DFT results

With RPBE, we obtain for the (130) facet of orthorhombic S₂SbSc₄ (space group Cmcm) a nitrogen adsorption energy calculated with the RPBE functional of -2.38 eV.
Calculations on the (001) facet of monoclinic N₃Sc₄ (space group C2/m) with the study of adsorption in HSE06+D4 (starting from r2SCAN's structures) yield a ΔE_ads of H (HSE06-D4) of -1.66 eV, a CO adsorption energy (HSE06+D4) of -2.71 eV and a difference in adsorption energies (H minus CO) at the HSE06-D4 level of 1.05 eV.
Calculations on the (111) facet of orthorhombic Br₄LiTe (space group Cccm) with the study of adsorption in HSE06+D4 (starting from r2SCAN+rVV10's structures) yield a CO adsorption energy (HSE06+D4) of -0.30 eV.
With DFT-r2SCAN, we obtain for monoclinic BaN₃W (space group P2₁/c) a static relative permittivity ε_r screening a point charge of 15.7.